rutile tin dioxide, Nb-Zn pair (NbSn–ZnSn), q = 0, S = 1/2, approximate Cs symmetry
functional: DD-PBE0 on HSE06 geometries
net spin on all the Nb atoms: 0.00 electrons
net spin on all the O atoms: 1.02 electrons
net spin on all the Sn atoms: -0.01 electrons
net spin on all the Zn atoms: 0.00 electrons

monoclinic ZrO2 (P21/c), Nb on Zr's site next to interstitial O, charge 0, spin 1/2, about C1 symmetry
functional: PBEsol on HSE06 geometries
remark: this charge is never the stable one
net spin on all the Nb atoms: 0.00 electrons
net spin on all the O atoms: 1.03 electrons
net spin on all the Zr atoms: -0.03 electrons